{"compound": "ZrAuCu4", "space_group": "F-43m", "system": "V_Au (q = 0) center, supercell size: 24 atoms", "method": "r²SCAN", "density of electronic states g(E) within roughly 0.4 eV on either side of the Fermi level [states/eV per atom]": 0.463}
{"compound": "SnGe13", "space_group": "Imm2", "method": "LDA", "density of electronic states g(E) within roughly 0.4 eV on either side of the Fermi level [states/eV per atom]": 0.037}
{"compound": "IrAgCu2Al4", "space_group": "P3m1", "method": "TASK", "density of electronic states g(E) within roughly 0.4 eV on either side of the Fermi level [states/eV per atom]": 0.205}
{"compound": "A15 V3Ir", "space_group": "Pm-3n", "system": "Au substituting for Ir, 1 in 8", "method": "MS1", "density of electronic states g(E) within roughly 0.4 eV on either side of the Fermi level [states/eV per atom]": 0.772}
{"compound": "Pt3Ga", "space_group": "I4/mcm", "method": "BEEF-vdW", "density of electronic states g(E) within roughly 0.4 eV on either side of the Fermi level [states/eV per atom]": 0.558}
{"compound": "NiAs-type AlP", "space_group": "P6_3/mmc", "system": "Mo_Al center, 1 of 24 replaced", "method": "BLYP", "density of electronic states g(E) within roughly 0.4 eV on either side of the Fermi level [states/eV per atom]": 0.203, "spin polarization P close to the Fermi level [%]": 15.98, "M_tot per cell [μB]": 2.413, "maximum local spin moment [μB]": 1.595}
{"compound": "YWO4", "space_group": "Cmmm", "system": "V_O (q = 0) center (4-fold site), supercell size: 24 atoms", "method": "HSE06", "density of electronic states g(E) within roughly 0.4 eV on either side of the Fermi level [states/eV per atom]": 0.010}
{"compound": "La5PdCu2", "space_group": "Fmmm", "method": "r²SCAN+SOC", "density of electronic states g(E) within roughly 0.4 eV on either side of the Fermi level [states/eV per atom]": 1.161}
{"compound": "Ti2Ta2Co", "space_group": "I4/mmm", "system": "Ti_Co (q = 0) center, supercell size: 25 atoms", "method": "r²SCAN", "remark": "doubtful: the average over energy may be far from the value at the Fermi level itself, and can even change the other way", "density of electronic states g(E) within roughly 0.4 eV on either side of the Fermi level [states/eV per atom]": 1.083}
{"compound": "Zr3AlCN", "space_group": "P-3m1", "method": "PBEsol", "density of electronic states g(E) within roughly 0.4 eV on either side of the Fermi level [states/eV per atom]": 0.383}
{"compound": "Ti3MoC3N", "space_group": "R3m", "system": "F_C center (site 1 of 3), 1 of 12 replaced", "method": "PBEsol", "density of electronic states g(E) within roughly 0.4 eV on either side of the Fermi level [states/eV per atom]": 0.356}
{"compound": "Mg3LaAl8", "space_group": "P3", "system": "V_Al (q = 0) center (site 1 of 4), supercell size: 36 atoms", "method": "OFR2", "density of electronic states g(E) within roughly 0.4 eV on either side of the Fermi level [states/eV per atom]": 0.451}
{"compound": "VCo4Al5", "space_group": "P4/mmm", "method": "PBEsol", "density of electronic states g(E) within roughly 0.4 eV on either side of the Fermi level [states/eV per atom]": 0.524}
{"compound": "Hf4ZrC4", "space_group": "I4/m", "system": "N substituting for C, 1 in 16", "method": "HSE06", "density of electronic states g(E) within roughly 0.4 eV on either side of the Fermi level [states/eV per atom]": 0.234}
{"compound": "MgGa", "space_group": "P-6m2", "system": "Ge_Ga center, 1 of 18 replaced", "method": "HSE06", "remark": "doubtful", "density of electronic states g(E) within roughly 0.4 eV on either side of the Fermi level [states/eV per atom]": 0.308}
{"compound": "NbCo3Al2", "space_group": "P4/mmm", "system": "Cd substituting for Al, 1 in 8", "method": "HSE12s", "density of electronic states g(E) within roughly 0.4 eV on either side of the Fermi level [states/eV per atom]": 0.429}
{"compound": "ZrIr2", "space_group": "I41/amd", "method": "r²SCAN", "density of electronic states g(E) within roughly 0.4 eV on either side of the Fermi level [states/eV per atom]": 0.581}
{"compound": "Ru", "system": "Be_Ru center, 1 of 36 replaced", "method": "r²SCAN+rVV10", "density of electronic states g(E) within roughly 0.4 eV on either side of the Fermi level [states/eV per atom]": 0.795}
{"compound": "RuO2", "space_group": "Pa-3", "system": "Au_Ru center, 1 of 16 replaced", "method": "AM05", "density of electronic states g(E) within roughly 0.4 eV on either side of the Fermi level [states/eV per atom]": 0.521}
{"compound": "Hf5ZrGa2O2", "space_group": "Amm2", "method": "HSE06", "density of electronic states g(E) within roughly 0.4 eV on either side of the Fermi level [states/eV per atom]": 0.397, "mixing enthalpy with respect to Cmcm Zr3GaO and Cmcm Hf3GaO [meV atom⁻¹]": 1.999}
{"compound": "GaGe2Bi", "space_group": "I-42d", "method": "r²SCAN", "density of electronic states g(E) within roughly 0.4 eV on either side of the Fermi level [states/eV per atom]": 0.110}
{"compound": "WRh3", "space_group": "P6_3/mmc", "system": "La_W center, 1 of 6 replaced", "method": "vdW-DF3-opt1", "density of electronic states g(E) within roughly 0.4 eV on either side of the Fermi level [states/eV per atom]": 0.735}
{"compound": "Ti2AlC MAX phase", "space_group": "P6_3/mmc", "system": "Rh_Ti center, 1 of 16 replaced", "method": "r²SCAN+D3(BJ)-ATM", "density of electronic states g(E) within roughly 0.4 eV on either side of the Fermi level [states/eV per atom]": 0.444}
{"compound": "Sc6RuBi2", "space_group": "P-62m", "system": "neutral Ru-on-Bi antisite, 27-atom cell", "method": "HSE06", "density of electronic states g(E) within roughly 0.4 eV on either side of the Fermi level [states/eV per atom]": 0.639}